formula & space group & case & method & remark & result \\
\hline
BaRhAgSn2 & I-4m2 & - & r2SCAN meta-GGA & - & avg. Im ε_inter for λ from 800 to 2500 nm 17 \\
HfZrCoIr & F-43m & - & r2SCAN meta-GGA & - & wavelength of the reflectance dip 620 nm; reflectivity at the dip wavelength 43 % \\
Mn2PtGe & P4/mmm & - & r2SCAN meta-GGA & - & density of states at the Fermi level with spin-orbit coupling 0.43 per eV per atom \\
Ca2CuRhN2 & Pmmm & - & r2SCAN meta-GGA & metallic, and in good metals electrons carry most of the heat & ratio of bulk modulus to shear modulus 2.08; speed of sound (longitudinal) 6.10 km/s; shear wave velocity 3.30 km/s; mean sound speed 3.69 km/s; Debye temperature 438 K; κ_min 1.1 W/m·K \\
CoFeAlSe4 & P4_122 & - & r2SCAN meta-GGA & - & barycentre of the filled part of the Se 4p band referenced to the valence band edge Ev -3.50 eV \\
Ce2Ac3UN6 & C2/m & - & r2SCAN meta-GGA & - & Fermi-level DOS projected onto N 2p orbitals (per eV per N atom) 0.019 \\
KAs4O6Br & P6/mmm & - & r²SCAN+rVV10 & - & density-of-states mass of conduction electrons 2.5 mₑ; effective density of states at the conduction band edge at 300 K 9.7e+19 cm^-3; energy of the next conduction band above the lowest one 0.00 eV; mh 1.1 mₑ; effective hole mass for density of states calculations 2.7 mₑ; hole effective density of states (Nv) at 300 K 1.1e+20 cm^-3 \\
Zr3RuIr2Ga3 & P-62m & 193Ir Mössbauer spectrum & r2SCAN meta-GGA & - & δ(Ir) relative to metallic Ir 1.33 mm/s \\
Zn2BeCl6 & C2/c & - & r²SCAN+rVV10 shifted to the HSE06 gap & - & energy at which direct absorption first reaches 1 per micrometre 6.17 eV; theoretical E_onset − Eg 0.09 eV; energy at which direct absorption first reaches 10 per micrometre 6.70 eV; α_dir(589 nm) 0.00 per μm; ideal PCE at 0.5 μm absorber thickness (direct transitions only) 0.0 % \\
RbPbBr3 & Cmcm & - & r²SCAN+rVV10 & - & energy above hull (E_hull) 8 meV atom⁻¹; atomization energy per atom 3.13 eV atom⁻¹; mass density 5.00 g/cc; formation energy with SOC -1.392 eV atom⁻¹ \\
Ca2Cu3Zn4Al & P-4m2 & - & r2SCAN meta-GGA & - & minimum copper–zinc bond distance d_min 2.43 Å; minimum zinc–aluminum bond distance d_min 2.52 Å; minimum calcium–zinc bond distance d_min 3.13 Å \\
C14H12FNO2 & Pc & - & r²SCAN+rVV10 & - & mean atoms-in-molecules (AIM) basin volume for C 10.1 Å³; mean atoms-in-molecules (AIM) basin volume for H 5.9 Å³; mean atoms-in-molecules (AIM) basin volume for O 15.8 Å³; mean atoms-in-molecules (AIM) basin volume for N 15.7 Å³; mean atoms-in-molecules (AIM) basin volume for F 15.9 Å³ \\
CaCoP2O7 & P21/c & - & r²SCAN+U & - & n(Co 3d) per atom summed over filled states 7.2; barycentre of the filled part of the Co 3d band referenced to the valence band edge Ev -2.30 eV; n(P 3p) per atom summed over filled states 1.1; barycentre of the filled part of the P 3p band referenced to the valence band edge Ev -5.83 eV; n(O 2p) per atom summed over filled states 5.1; barycentre of the filled part of the O 2p band referenced to the valence band edge Ev -3.45 eV \\
Mg5Pd2 & P6_3/mmc & - & r2SCAN meta-GGA & - & L* 90; CIELAB red-green coordinate a* -2; b* value 4; CIELAB chroma C* 5 \\
La3ZrN4 & Cmmm & - & r2SCAN meta-GGA & - & minimum zirconium–nitrogen bond distance d_min 2.29 Å; minimum lanthanum–nitrogen bond distance d_min 2.56 Å \\
AgBiSnSe4 & Imma & - & r²SCAN+rVV10 & - & mean atoms-in-molecules (AIM) basin volume for Ag 24.7 Å³; mean atoms-in-molecules (AIM) basin volume for Bi 23.5 Å³; mean atoms-in-molecules (AIM) basin volume for Sn 17.6 Å³; mean atoms-in-molecules (AIM) basin volume for Se 31.9 Å³ \\
V6FeSn & Pm-3 & - & r2SCAN meta-GGA & - & n(Sn 5p) per atom summed over filled states 3.2; occupied Sn 5p band center relative to the Fermi level -3.70 eV \\
La4CoPd & C2/c & - & r2SCAN meta-GGA & - & ρ × λ (worst axis) 25.1 ×10⁻¹⁶ Ω m²; current spin polarization 3 % \\
Sc3MgC4 & Immm & - & r2SCAN meta-GGA & - & ρ × λ (worst axis) 42.1 ×10⁻¹⁶ Ω m² \\
Y3Au4Si4 & Immm & - & r2SCAN meta-GGA & - & formation enthalpy -0.8 eV atom⁻¹ \\
CsNaSr2Cl6 & R3 & - & r²SCAN+rVV10 & - & electron effective mass m* 0.46 mₑ \\
Rb3ScV2O8 & P-3m1 & - & r2SCAN meta-GGA & - & band gap pressure coefficient 8.2 meV/GPa; theoretical ∂Eg/∂(ln V) -0.43 eV; theoretical aV (lowest direct gap) -0.70 eV; B 53.2 GPa \\
Hf6PdSe2 & P-62m & - & r2SCAN meta-GGA & - & plasma frequency 3.01 eV; vF,rms 3.84 ×10⁵ m/s; ρ0 × λ 22.1 ×10⁻¹⁶ Ω m²; min. plasma freq. 1.16 eV; largest principal plasma frequency 4.95 eV; product of resistivity and electron mean free path along the most favourable axis 8.25 ×10⁻¹⁶ Ω m² \\
Sr3CuFe2O9 & P-3m1 & - & r²SCAN+U & - & absorption cross section per particle volume (C_abs/V) for a small sphere immersed in water, 400 to 700 nm 20 μm²/μm³; absorption cross section per particle volume (C_abs/V) for a small sphere immersed in water, 700 to 1350 nm 21 μm²/μm³ \\